crystal	symmetry	theory	min. optical phonon freq. at Γ (imag. as negative) [cm-1]
NbIr₂Ru	Cmcm	MACE-MPA-0 (machine-learned potential)	92.01